| formula | case | theory | remark | result |
|---|---|---|---|---|
| ZrO2 in its polar orthorhombic Pca2₁ form with Ce replacing 12.5% of the cations, the dopants placed on neighbouring sites | stress-free, Zr28Ce4O64 cell, single domain, axis 1 the long one and 3 along the polarization as counted from fluorite | DFT (r2SCAN) | not checked against measurements | 33 component of the piezoelectric strain tensor d -2.2 pm/V; 31 component of the piezoelectric strain tensor d -3.6 pm/V; 32 component of the piezoelectric strain tensor d -2.9 pm/V; 15 component of the piezoelectric strain tensor d -3.0 pm/V; 24 component of the piezoelectric strain tensor d 9.0 pm/V; substrate-clamped piezoelectric response d33,f along c -4.21 pm/V |
| polar orthorhombic Hf0.5Zr0.5O2 (space group Pca2_1) with 6.25% of the cations replaced by Nb and 3.12% of the anions replaced by N | stress-free, one quasi-random Hf15Zr15Nb2O62N2 cell, single domain, axis 1 the long one and 3 along the polarization as counted from fluorite | DFT-PBEsol | not checked against measurements | 33 component of the piezoelectric strain tensor d -1.8 pm/V; 31 component of the piezoelectric strain tensor d -3.5 pm/V; 32 component of the piezoelectric strain tensor d -2.7 pm/V; 15 component of the piezoelectric strain tensor d -3.9 pm/V; 24 component of the piezoelectric strain tensor d 9.6 pm/V; substrate-clamped piezoelectric response d33,f along c -3.75 pm/V |
| polar Pca2₁ ZrO2 with cation-site fractions of 6.25% Y and 6.25% Nb | stress-free, one quasi-random Zr28Y2Nb2O64 cell, single domain, axis 1 the long one and 3 along the polarization as counted from fluorite | DFT (LDA) | not checked against measurements | 33 component of the piezoelectric strain tensor d -3.7 pm/V; 31 component of the piezoelectric strain tensor d -1.0 pm/V; 32 component of the piezoelectric strain tensor d -2.8 pm/V; 15 component of the piezoelectric strain tensor d -2.0 pm/V; 24 component of the piezoelectric strain tensor d 9.8 pm/V; substrate-clamped piezoelectric response d33,f along c -5.03 pm/V |
| wurtzite GaN with Li on 12.5% of the cation sites and P on 12.5% of the cation sites | stress-free, one quasi-random Ga36Li6P6N48 cell, single domain | DFT (LDA) | the same calculation in r2SCAN+rVV10 missed its lab check | 33 component of the piezoelectric strain tensor d 2.2 pm/V; 31 component of the piezoelectric strain tensor d -1.4 pm/V; 15 component of the piezoelectric strain tensor d -3.3 pm/V; substrate-clamped piezoelectric response d33,f along c 1.42 pm/V |
| polar orthorhombic (Pca21) ZrO2 with Y on 18.8% of the cation sites and compensating vacancies on 4.69% of the O sites | stress-free, one quasi-random Zr26Y6O61 cell, single domain, axis 1 the long one and 3 along the polarization as counted from fluorite | DFT (r2SCAN) | not checked against measurements; the polar phase is strongly distorted; a more distorted form of the stress-free polar phase is lower | 33 component of the piezoelectric strain tensor d 0.0 pm/V; 31 component of the piezoelectric strain tensor d 2.7 pm/V; 32 component of the piezoelectric strain tensor d -1.6 pm/V; 15 component of the piezoelectric strain tensor d 4.2 pm/V; 24 component of the piezoelectric strain tensor d 13.4 pm/V; substrate-clamped piezoelectric response d33,f along c 0.05 pm/V |
| wurtzite Al0.67Sc0.33N doped with Hf (12.5% of cation sites), charge-compensated by cation vacancies (4.17% of cation sites) | stress-free, one quasi-random Al24Sc16Hf6N48 cell, single domain | DFT (LDA) | the same calculation in r2SCAN+rVV10 missed its lab check; functionals disagree widely | 33 component of the piezoelectric strain tensor d 99.9 pm/V; substrate-clamped piezoelectric response d33,f along c 31.26 pm/V |
| wurtzite AlN with Sc on 12.5% of the cation sites | stress-free, one quasi-random Al42Sc6N48 cell, single domain | DFT (LDA) | - | 33 component of the piezoelectric strain tensor d 10.4 pm/V; 31 component of the piezoelectric strain tensor d -4.1 pm/V; 15 component of the piezoelectric strain tensor d -3.1 pm/V; substrate-clamped piezoelectric response d33,f along c 6.86 pm/V |
| wurtzite GaN alloyed with Zn and Ta at 8.33% and 4.17% of the cation sites, respectively | stress-free, one quasi-random Ga42Zn4Ta2N48 cell, single domain | DFT (r2SCAN) | the same calculation in r2SCAN+rVV10 missed its lab check | 33 component of the piezoelectric strain tensor d 2.9 pm/V; 31 component of the piezoelectric strain tensor d -1.4 pm/V; 15 component of the piezoelectric strain tensor d -2.9 pm/V; substrate-clamped piezoelectric response d33,f along c 2.16 pm/V |
| polar Pca2₁ phase of HfO2 with 75 cat.% Zr | stress-free, one quasi-random Zr24Hf8O64 cell, single domain, axis 1 the long one and 3 along the polarization as counted from fluorite | hybrid DFT (HSE06) | not checked against measurements | 33 component of the piezoelectric strain tensor d -1.7 pm/V; 31 component of the piezoelectric strain tensor d -4.1 pm/V; 32 component of the piezoelectric strain tensor d -2.2 pm/V; 15 component of the piezoelectric strain tensor d -3.7 pm/V; 24 component of the piezoelectric strain tensor d 6.7 pm/V; substrate-clamped piezoelectric response d33,f along c -3.43 pm/V |
| wurtzite AlN with Be on 2.08% of the cation sites and O on 2.08% of the anion sites | stress-free, one quasi-random Al47BeN47O cell, single domain | DFT (LDA) | the same calculation in r2SCAN+rVV10 missed its lab check | 33 component of the piezoelectric strain tensor d 6.0 pm/V; 31 component of the piezoelectric strain tensor d -2.4 pm/V; 15 component of the piezoelectric strain tensor d -3.0 pm/V; substrate-clamped piezoelectric response d33,f along c 4.52 pm/V |
| wurtzite AlN with Yb on 8.33% of the cation sites | stress-free, one quasi-random Al44Yb4N48 cell, single domain | DFT (LDA) | the same calculation in r2SCAN+rVV10 missed its lab check | 33 component of the piezoelectric strain tensor d 8.7 pm/V; 31 component of the piezoelectric strain tensor d -3.5 pm/V; 15 component of the piezoelectric strain tensor d -3.3 pm/V; substrate-clamped piezoelectric response d33,f along c 5.91 pm/V |
| Al0.75Sc0.25N (wurtzite), La content 12.5% of cation sites | stress-free, one quasi-random Al30Sc12La6N48 cell, single domain | r2SCAN+rVV10 | this method missed its lab check | 33 component of the piezoelectric strain tensor d 18.0 pm/V; 31 component of the piezoelectric strain tensor d -7.5 pm/V; 15 component of the piezoelectric strain tensor d -6.1 pm/V; substrate-clamped piezoelectric response d33,f along c 10.05 pm/V |
| Pca2_1 ZrO2:Al with 6.25% Al on the cation sublattice and 1.56% compensating plus 1.56% uncompensated V_O on the O sublattice | stress-free, one quasi-random Zr30Al2O62 cell, single domain, axis 1 the long one and 3 along the polarization as counted from fluorite | DFT (LDA) | not checked against measurements; uncertain, as one strain is very soft | 33 component of the piezoelectric strain tensor d -2.8 pm/V; 31 component of the piezoelectric strain tensor d 0.5 pm/V; 32 component of the piezoelectric strain tensor d -2.8 pm/V; 15 component of the piezoelectric strain tensor d -2.0 pm/V; 24 component of the piezoelectric strain tensor d 13.4 pm/V |
| polar orthorhombic (Pca21) HfO2 with Tm on 12.5% of the cation sites and compensating vacancies on 3.12% of the O sites | stress-free, one quasi-random Hf28Tm4O62 cell, single domain, axis 1 the long one and 3 along the polarization as counted from fluorite | hybrid DFT (HSE06) | not checked against measurements | 33 component of the piezoelectric strain tensor d -0.6 pm/V; 31 component of the piezoelectric strain tensor d 0.4 pm/V; 32 component of the piezoelectric strain tensor d -2.3 pm/V; 15 component of the piezoelectric strain tensor d 2.1 pm/V; 24 component of the piezoelectric strain tensor d 7.3 pm/V; substrate-clamped piezoelectric response d33,f along c -1.25 pm/V |
| polar orthorhombic (Pca21) HfO2 with La on 3.12% of the cation sites, Gd on 3.12% of the cation sites and compensating vacancies on 1.56% of the O sites | stress-free, one quasi-random Hf30LaGdO63 cell, single domain, axis 1 the long one and 3 along the polarization as counted from fluorite | r2SCAN+rVV10 | not checked against measurements | 33 component of the piezoelectric strain tensor d -2.6 pm/V; 31 component of the piezoelectric strain tensor d -2.0 pm/V; 32 component of the piezoelectric strain tensor d -2.6 pm/V; 15 component of the piezoelectric strain tensor d -2.4 pm/V; 24 component of the piezoelectric strain tensor d 6.3 pm/V; substrate-clamped piezoelectric response d33,f along c -4.06 pm/V |
| polar orthorhombic HfO2 (space group Pca2_1) with 6.25% of the cations replaced by Sc and 3.12% of the anions replaced by F | stress-free, one quasi-random Hf30Sc2O62F2 cell, single domain, axis 1 the long one and 3 along the polarization as counted from fluorite | DFT-PBEsol | not checked against measurements | 33 component of the piezoelectric strain tensor d -1.8 pm/V; 31 component of the piezoelectric strain tensor d -2.7 pm/V; 32 component of the piezoelectric strain tensor d -1.9 pm/V; 15 component of the piezoelectric strain tensor d -2.8 pm/V; 24 component of the piezoelectric strain tensor d 6.9 pm/V; substrate-clamped piezoelectric response d33,f along c -3.23 pm/V |
| AlN (wurtzite), In content 33.3% of cation sites | stress-free, one quasi-random Al32In16N48 cell, single domain | DFT (r2SCAN) | the same calculation in r2SCAN+rVV10 missed its lab check | 33 component of the piezoelectric strain tensor d 5.3 pm/V; 31 component of the piezoelectric strain tensor d -2.5 pm/V; 15 component of the piezoelectric strain tensor d -4.1 pm/V; substrate-clamped piezoelectric response d33,f along c 3.79 pm/V |
| polar orthorhombic (Pca21) ZrO2 with Y on 12.5% of the cation sites and compensating vacancies on 3.12% of the O sites, with the dopants filling adjacent cation planes in turn, normal to the polar phase's a axis | stress-free, Zr28Y4O62 cell, single domain, axis 1 the long one and 3 along the polarization as counted from fluorite | DFT (LDA) | not checked against measurements; the polar phase is strongly distorted | 33 component of the piezoelectric strain tensor d -1.3 pm/V; 31 component of the piezoelectric strain tensor d 0.6 pm/V; 32 component of the piezoelectric strain tensor d -1.6 pm/V; 15 component of the piezoelectric strain tensor d 1.4 pm/V; 24 component of the piezoelectric strain tensor d 13.2 pm/V; substrate-clamped piezoelectric response d33,f along c -1.70 pm/V |
| polar orthorhombic (Pca21) HfO2 with Mn on 3.12% of the cation sites and compensating vacancies on 1.56% of the O sites | stress-free, one quasi-random Hf31MnO63 cell, single domain, axis 1 the long one and 3 along the polarization as counted from fluorite | DFT (LDA) | not checked against measurements | 33 component of the piezoelectric strain tensor d -2.3 pm/V; 31 component of the piezoelectric strain tensor d -1.3 pm/V; 32 component of the piezoelectric strain tensor d -2.0 pm/V; 15 component of the piezoelectric strain tensor d -1.6 pm/V; 24 component of the piezoelectric strain tensor d 7.7 pm/V; substrate-clamped piezoelectric response d33,f along c -3.44 pm/V |
| polar orthorhombic Hf0.5Zr0.5O2 (space group Pca2_1) with 3.12% of the cations replaced by Y and 1.56% of the anions replaced by H | stress-free, one quasi-random Zr16Hf15YO63H cell, single domain, axis 1 the long one and 3 along the polarization as counted from fluorite | hybrid DFT (HSE06) | not checked against measurements | 33 component of the piezoelectric strain tensor d -1.6 pm/V; 31 component of the piezoelectric strain tensor d -3.8 pm/V; 32 component of the piezoelectric strain tensor d -2.0 pm/V; 15 component of the piezoelectric strain tensor d -3.4 pm/V; 24 component of the piezoelectric strain tensor d 6.2 pm/V; substrate-clamped piezoelectric response d33,f along c -3.22 pm/V |
| polar orthorhombic (Pca21) Hf0.5Zr0.5O2 with Cr on 6.25% of the cation sites and compensating vacancies on 1.56% of the O sites | stress-free, one quasi-random Hf15Zr15Cr2O63 cell, single domain, axis 1 the long one and 3 along the polarization as counted from fluorite | hybrid DFT (HSE06) | not checked against measurements | 33 component of the piezoelectric strain tensor d -2.5 pm/V; 31 component of the piezoelectric strain tensor d -3.9 pm/V; 32 component of the piezoelectric strain tensor d -1.4 pm/V; 15 component of the piezoelectric strain tensor d -4.5 pm/V; 24 component of the piezoelectric strain tensor d 5.3 pm/V; substrate-clamped piezoelectric response d33,f along c -3.90 pm/V |
| wurtzite AlN alloyed with Ga and Y at 12.5% and 12.5% of the cation sites, respectively | stress-free, one quasi-random Al36Ga6Y6N48 cell, single domain | DFT (LDA) | the same calculation in r2SCAN+rVV10 missed its lab check | 33 component of the piezoelectric strain tensor d 9.5 pm/V; 31 component of the piezoelectric strain tensor d -4.1 pm/V; 15 component of the piezoelectric strain tensor d -4.7 pm/V; substrate-clamped piezoelectric response d33,f along c 6.05 pm/V |
| wurtzite Zn0.67Mg0.33O doped with Ce (2.08% of cation sites), charge-compensated by cation vacancies (2.08% of cation sites) | stress-free, one quasi-random Zn30Mg16CeO48 cell, single domain | DFT-PBEsol | the same calculation in r2SCAN+rVV10 missed its lab check | 33 component of the piezoelectric strain tensor d 14.7 pm/V; 31 component of the piezoelectric strain tensor d -6.5 pm/V; 15 component of the piezoelectric strain tensor d -10.5 pm/V; substrate-clamped piezoelectric response d33,f along c 8.06 pm/V |
| w-AlN with 8.33% As on the anion sublattice | stress-free, Al48N44As4 cell, single domain | DFT-PBEsol | the same calculation in r2SCAN+rVV10 missed its lab check | 33 component of the piezoelectric strain tensor d 5.4 pm/V; 31 component of the piezoelectric strain tensor d -2.1 pm/V; 15 component of the piezoelectric strain tensor d -3.3 pm/V; substrate-clamped piezoelectric response d33,f along c 4.25 pm/V |
| HfO2 in the polar orthorhombic Pca2_1 structure doped with Sn at 6.25% of cation sites and containing uncompensated O vacancies at 1.56% of O sites | stress-free, one quasi-random Hf30Sn2O63 cell, single domain, axis 1 the long one and 3 along the polarization as counted from fluorite | DFT-PBEsol | not checked against measurements | 33 component of the piezoelectric strain tensor d -1.8 pm/V; 31 component of the piezoelectric strain tensor d -3.7 pm/V; 32 component of the piezoelectric strain tensor d -2.2 pm/V; 15 component of the piezoelectric strain tensor d -3.4 pm/V; 24 component of the piezoelectric strain tensor d 7.4 pm/V; substrate-clamped piezoelectric response d33,f along c -3.54 pm/V |
| wurtzite Al0.75Sc0.25N carrying Zn on the cation sublattice at 8.33% site occupancy and O on the anion sublattice at 8.33% site occupancy | stress-free, one quasi-random Al32Sc12Zn4N44O4 cell, single domain | DFT (LDA) | the same calculation in r2SCAN+rVV10 missed its lab check | 33 component of the piezoelectric strain tensor d 21.5 pm/V; 31 component of the piezoelectric strain tensor d -7.9 pm/V; 15 component of the piezoelectric strain tensor d -3.2 pm/V; substrate-clamped piezoelectric response d33,f along c 11.90 pm/V |
| AlN (wurtzite), Y content 8.33% of cation sites | stress-free, one quasi-random Al44Y4N48 cell, single domain | DFT (LDA) | the same calculation in r2SCAN+rVV10 missed its lab check | 33 component of the piezoelectric strain tensor d 8.7 pm/V; 31 component of the piezoelectric strain tensor d -3.6 pm/V; 15 component of the piezoelectric strain tensor d -3.7 pm/V; substrate-clamped piezoelectric response d33,f along c 5.94 pm/V |
| GaN (wurtzite), Lu content 33.3% of cation sites | stress-free, one quasi-random Ga32Lu16N48 cell, single domain | DFT (LDA) | the same calculation in r2SCAN+rVV10 missed its lab check | 33 component of the piezoelectric strain tensor d 14.6 pm/V; 31 component of the piezoelectric strain tensor d -6.0 pm/V; 15 component of the piezoelectric strain tensor d -4.3 pm/V; substrate-clamped piezoelectric response d33,f along c 7.92 pm/V |
| wurtzite Zn0.67Mg0.33O with Sn on 2.08% of the cation sites and compensating vacancies on 2.08% of the cation sites | stress-free, one quasi-random Zn30Mg16SnO48 cell, single domain | DFT-PBEsol | the same calculation in r2SCAN+rVV10 missed its lab check; uncertain, as one strain is very soft; linear only in small strains; functionals disagree widely | 33 component of the piezoelectric strain tensor d 33.9 pm/V |
| HfO2 in the polar orthorhombic Pca2_1 structure with Al replacing 3.12% and Gd replacing 3.12% of the cations, charge-balanced by vacancies on 1.56% of the O sites | stress-free, one quasi-random Hf30AlGdO63 cell, single domain, axis 1 the long one and 3 along the polarization as counted from fluorite | hybrid DFT (HSE06) | not checked against measurements | 33 component of the piezoelectric strain tensor d -1.9 pm/V; 31 component of the piezoelectric strain tensor d -5.5 pm/V; 32 component of the piezoelectric strain tensor d -1.1 pm/V; 15 component of the piezoelectric strain tensor d -4.6 pm/V; 24 component of the piezoelectric strain tensor d 6.6 pm/V; substrate-clamped piezoelectric response d33,f along c -3.49 pm/V |
| wurtzite AlN alloyed with Ca and Hf at 8.33% and 8.33% of the cation sites, respectively | stress-free, one quasi-random Al40Ca4Hf4N48 cell, single domain | DFT (r2SCAN) | the same calculation in r2SCAN+rVV10 missed its lab check | 33 component of the piezoelectric strain tensor d 8.5 pm/V; 31 component of the piezoelectric strain tensor d -3.4 pm/V; 15 component of the piezoelectric strain tensor d -3.2 pm/V; substrate-clamped piezoelectric response d33,f along c 5.76 pm/V |
| wurtzite AlN with Sr on 4.17% of the cation sites and Ti on 4.17% of the cation sites | stress-free, one quasi-random Al44Sr2Ti2N48 cell, single domain | DFT (LDA) | the same calculation in r2SCAN+rVV10 missed its lab check | 33 component of the piezoelectric strain tensor d 7.8 pm/V; 31 component of the piezoelectric strain tensor d -3.0 pm/V; 15 component of the piezoelectric strain tensor d -3.7 pm/V; substrate-clamped piezoelectric response d33,f along c 5.54 pm/V |